{"formula": "fcc Ir(100) with 7.6 F atoms per nm², deposited at random and annealed", "case": "mean of 2 samples, 118 Å² surface cell", "xc": "LAK + Boltzmann transport", "remark": "the same calculation in r2SCAN missed its lab check", "fraction of drift momentum lost in surface scattering, 1 - p (0 if specular)": 0.812, "one surface's contribution to (ρ − ρ_0)d in a thick film [μΩ cm nm]": 6.09}
{"formula": "fcc Rh(100) with one surface Rh vacancy per cell", "case": "116 Å² surface cell", "xc": "PBEsol + Boltzmann transport", "remark": "the same calculation in r2SCAN missed its lab check", "fraction of drift momentum lost in surface scattering, 1 - p (0 if specular)": 0.611, "one surface's contribution to (ρ − ρ_0)d in a thick film [μΩ cm nm]": 4.09, "cross section for diffuse scattering per defect [Å²]": 26.6, "resistivity-thickness product increment from surface defects, per unit areal density (1 nm⁻²), referenced to the clean surface [μΩ cm nm]": 1.78}
{"formula": "C54 TiSi2(100) with a flat, clean surface", "case": "primitive surface cell, with a the shortest axis and c the longest", "xc": "r2SCAN + Boltzmann transport", "remark": "this method missed its lab check on pure metals", "fraction of drift momentum lost in surface scattering, 1 - p (0 if specular)": 0.426, "Δρ·d per surface, thick-film limit, averaged over current directions [μΩ cm nm]": 11.19, "(ρ − ρ_bulk)·d per surface of a thick film, current parallel to [010] [μΩ cm nm]": 10.31, "(ρ − ρ_bulk)·d per surface of a thick film, current parallel to [001] [μΩ cm nm]": 12.07, "fraction of drift momentum lost in electron scattering, 1 - p, before relaxation (0 if specular)": 0.394, "(ρ_film − ρ_0)·t/2 for a thick film with two identical, totally diffuse surfaces [μΩ cm nm]": 26.25}
{"formula": "fcc Cu(100) with one adsorbed N atom per cell", "case": "102 Å² surface cell", "xc": "LAK + Boltzmann transport", "remark": "the same calculation in r2SCAN missed its lab check", "fraction of drift momentum lost in surface scattering, 1 - p (0 if specular)": 0.608, "one surface's contribution to (ρ − ρ_0)d in a thick film [μΩ cm nm]": 6.94, "cross section for diffuse scattering per defect [Å²]": 61.5, "resistivity-thickness product increment from surface defects, per unit areal density (1 nm⁻²), referenced to the clean surface [μΩ cm nm]": 7.01}
{"formula": "Ru(10-10) surface of hcp Ru with one chemisorbed Ti atom per cell", "case": "cut with its top layer 0.78 Å above the next, 92 Å² surface cell", "xc": "r2SCAN + Boltzmann transport", "remark": "this method missed its lab check", "fraction of drift momentum lost in surface scattering, 1 - p (0 if specular)": 0.703, "Δρ·d per surface, thick-film limit, averaged over current directions [μΩ cm nm]": 4.76, "(ρ − ρ_bulk)·d per surface of a thick film, current parallel to [1-210] [μΩ cm nm]": 6.06, "(ρ − ρ_bulk)·d per surface of a thick film, current parallel to [0001] [μΩ cm nm]": 3.44, "cross section for diffuse scattering per defect [Å²]": 23.0, "resistivity-thickness product increment from surface defects, per unit areal density (1 nm⁻²), referenced to the clean surface [μΩ cm nm]": 1.55}
{"formula": "bcc W(100) with a flat, clean surface", "case": "161 Å² surface cell", "xc": "LAK + Boltzmann transport", "remark": "the same calculation in r2SCAN missed its lab check; the bare face reconstructs in this cell", "fraction of drift momentum lost in surface scattering, 1 - p (0 if specular)": 0.361, "one surface's contribution to (ρ − ρ_0)d in a thick film [μΩ cm nm]": 8.27, "fraction of drift momentum lost in electron scattering, 1 - p, before relaxation (0 if specular)": 0.586, "(ρ_film − ρ_0)·t/2 for a thick film with two identical, totally diffuse surfaces [μΩ cm nm]": 22.93}